With PET-OMat-S (machine-learned potential), we obtain for TiTaC<sub>2</sub> (P4/mmm) a volume of 10.7 Å³/atom.

With SevenNet-0 (machine-learned potential), we obtain for LaBrCl2 (Pm) (+3% uniaxial strain along [100]) a volume of 29.4 Å³/atom.

Calculations on Pb<sub>3</sub>SiGe<sub>4</sub> (P-43m) with GGA-PBEsol yield a volume of 28.6 Å³/atom.

With PET-MAD-S 1.6 (machine-learned potential), we obtain for CLLC (Cs<sub>2</sub>LiLaCl<sub>6</sub>) (P4/mmm) (-1% (001) biaxial strain) a volume of 31.0 Å³/atom.